Simulation summary

compound	space group	theory	remark	energy of mixing ΔE_mix (reference states: K3H2F and Na3H2F, both in space group I4/mmm) [meV atom⁻¹]
Na5KH4F2	Cmmm, no. 65	AM05	doubtful: it includes the strain energy of another functional's geometry	23.13